According to r2SCAN+D3(BJ), ZnMgSe2(100) (space group Pmn2_1) (10.2 Å film) has an E_vac − E_VBM of 6.22 eV.
At the LAK level, Hg2SeTe(100) (space group Pmn2_1) (13.4 Å film) shows an E_vac − E_VBM of 5.18 eV.
According to DFT-PBEsol, BeCsF3(100) (space group P2_12_12_1) (9.6 Å film) has an E_vac − E_VBM of 6.89 eV.
At the rev-vdW-DF2 level, a 2D form of Sn3Se2S4 (space group P-1) (1 layer) shows an E_vac − E_VBM of 6.62 eV.
At the EV93 level, Gd2O2Te(101) (space group I4/mmm) (11.2 Å film) shows an E_vac − E_VBM of 2.31 eV.
At the HSE12 level, Al6AsSb5(100) (space group C2) (12.9 Å film) shows an E_vac − E_VBM of 5.48 eV.
According to DFT-r2SCAN, the (010) surface of In5PAs3Sb (space group Imm2) (8.7 Å film) has an E_vac − E_VBM of 4.92 eV.
According to DFT-PBEsol, orthorhombic BeSiN2(100) (space group Pna2_1) (7.5 Å film) has an E_vac − E_VBM of 5.79 eV.
According to DFT-PBEsol, CuKH2(110) (space group C2/m) (4.2 Å film) has an E_vac − E_VBM of 3.44 eV.
According to HISS, TiSiO4(001) (space group P2_1/c) (9.5 Å film) has an E_vac − E_VBM of 8.15 eV.
According to r2SCAN+rVV10, the (100) surface of AgNiO2 (space group C2/m) (15.6 Å film) has an E_vac − E_VBM of 5.39 eV.
According to DFT-r2SCAN, AlIn3As4(11-20) (space group P3m1) (10.5 Å film) has an E_vac − E_VBM of 5.31 eV.
According to BLYP, Cd5MgTe6(010) (space group Cm) (6.9 Å film) has an E_vac − E_VBM of 5.14 eV.
According to DFT-HSE06, PbRa2TeO6(110) (space group Fm-3m) (6.2 Å film) has an E_vac − E_VBM of 5.91 eV.
According to DFT (LDA), the (11-20) surface of Ga3AlP2Sb2 (space group R3m) (10.2 Å film) has an E_vac − E_VBM of 4.96 eV.
According to r2SCAN+D3(BJ)-ATM, BiAlO4(100) (space group Cmmm) (6.5 Å film) has an E_vac − E_VBM of 7.50 eV.
According to rev-vdW-DF2, a sheet of Mo5S7SeTe2 (space group Cm) (1 layer) (remark: doubtful) has an E_vac − E_VBM of 5.55 eV.
At the DFT-HSE06 level, SnPb4SSe4(100) (space group I4/m) (9.5 Å film) shows an E_vac − E_VBM of 4.86 eV.
According to rVV10, a 2D form of SnGeO3 (space group R-3) (2 layers) has an E_vac − E_VBM of 5.32 eV.
At the HISS level, orthorhombic-I ZrO2(010) (15.1 Å film) shows an E_vac − E_VBM of 8.78 eV.
At the DFT (LDA) level, NbRb2O3F(100) (space group I4mm) (6.0 Å film) shows an E_vac − E_VBM of 4.19 eV.
According to HISS, Zn2CdMgTe4(11-20) (space group P3m1) (6.6 Å film) has an E_vac − E_VBM of 6.33 eV.
At the HSE06+D3 level, a sheet of MgCdI4 (space group P2/m) (2 layers) shows an E_vac − E_VBM of 6.97 eV.
At the DFT-HSE06 level, K2CsAt3(10-10) (space group P-3m1) (9.0 Å film) shows an E_vac − E_VBM of 5.10 eV.